Calculated properties

Calculations on a neutral vacant aluminum site (Va_Al) in AlFeSr₂O₆ (space group P4/mmm) (40-atom simulation cell) with HSE06 hybrid DFT yield a density of states within about 0.4 eV of the Fermi level of 0.173 states/eV per atom, a spin polarisation near the Fermi level of 21.89 % and a largest spin moment on one atom of 3.051 μB.
With SevenNet-l3i5+D3(BJ) (machine-learned potential), we obtain for a neutral vacant hafnium site (Va_Hf) (site 3 of 4) in TiHf₄S₄Se₆ (space group P3m1) (vs. pure elements, 45 atoms/cell) a formation energy of 7.3 eV.
Calculations on SnPd₈Pt₂ (space group C2/m) with r²SCAN+rVV10 yield a density of states within about 0.4 eV of the Fermi level of 1.090 states/eV per atom.
Calculations on the Ag₂Y₃Si₄(010) surface (space group C2/m) (8.4-Å-thick slab) with HSE12s+SOC yield a calculated band gap of 0.0 eV.